Simulation summary

Formula, Symmetry, System, Functional, Remark, me* [mₑ], expt.
Ge3Hf3N8, R3, -, PBEsol, -, 0.31, -
jadeite (AlNaO6Si2), -, biaxially strained by +0.75% in the (001) plane, mBJ, -, 0.49, -
AlGa2InO6, R3, -3% [11-20] uniaxial strain, PBE, -, 0.25, -
ordered Ge0.75Si0.25O2, Cmmm, -, r²SCAN, -, 0.31, -
TiO2(B), C2/m, -, PBE, -, 2.04, "TiO2 (anatase, I41/amd): electron mass = 1 m_e (smallest effective mass, slightly oxygen-deficient)"
ordered W0.5Mo0.5Te2, Pmmn, +1.5% [001] uniaxial strain, LDA, doubtful, 0.69, -
CuPt-ordered InGaP2, R3m, +0.5% uniaxial strain along [0001], PBEsol, -, 0.08, "InGaP2 (partially ordered, R3m): electron mass = 0.08 m_e (film, from linear shift of interface free-electron to acceptor line in GaAs/InGaP2 heterostructure, magneto-photoluminescence)"
AlBN2, P3m1, -, r²SCAN, -, 0.92, -
LaNbO4, I41/a, +1% biaxial strain in the (001) plane, PBEsol, doubtful, 3.21, -
MgO8Sc4Zn, F-43m, in the unit cell of MgZnIn4O8, r²SCAN, -, 0.53, -
LiNbO7Se2, Cmcm, -, r²SCAN+D3(BJ), doubtful, 1.44, -
ordered MoS1.5Te0.5, P3m1, -, PBE+D3(BJ), -, 0.62, -
silicon carbide, P3m1, +3% [0001] uniaxial strain, PBE, -, 0.35, "unstrained SiC (α, P63mc): electron mass = 0.62 m_e (weighted average over directions)"
Na2CO3, C2/m, +2% biaxial strain in the (010) plane, PBE, -, 0.61, -
Li4O8SeTe, Amm2, -, PBEsol, -, 0.69, -
HfO8Ti2Zr, Pmmm, biaxially strained by -2% in the (001) plane, PBE, doubtful, 1.01, -